{"compound": "electron-induced dipolar dissociation of gaseous MoFCl5 into F⁻ and MoCl5⁺", "method": "CCSD(T)//ωB97X-D3(BJ)", "remark": "not checked against measurements; some of this molecule's thresholds have a large triples correction", "thermochemical threshold at 0 K [eV]": 8.62}
{"compound": "amorphous indium gallium zinc oxide with an atomic ratio of In:Ga:Zn = 3:2:1", "system": "In atom (bonded to 5 O at 2.07 to 2.28 Å), quenched structure 6, no defects", "method": "LAK on r2SCAN geometries", "remark": "such values missed their lab check, which had only other elements; a learned potential made the glass", "¹¹⁵In quadrupolar coupling constant C_Q [MHz]": -211}